First-principles data

hafnium diselenide (HfSe₂), atomically thin sheet, two monolayers stacked with a 180° twist, selenium above selenium by LDA → electron affinity 5.37 eV
thallium(I) oxide (Tl₂O), atomically thin sheet, bilayer, parallel stacking, Tl over O by HSE06@PBE → electron affinity 4.00 eV
BiSbSTe₂, atomically thin sheet, bilayer, parallel stacking, Te over S by PBE+D3(BJ) (remark: doubtful) → electron affinity 5.60 eV
BiSbSe₂Te, atomically thin sheet by HSE06 (remark: doubtful) → electron affinity 4.67 eV
Bi2SeTe2, sheet by r2SCAN → electron affinity 4.38 eV
InS, sheet, two layers, parallel, S over a hollow by HSE06 → electron affinity 4.37 eV
GeSc₂Se₂Te₂, atomically thin sheet by LDA (remark: doubtful) → electron affinity 5.24 eV
SnSb₂Te₄, atomically thin sheet, two monolayers stacked with a 180° twist, tellurium above tellurium by LDA → electron affinity 4.54 eV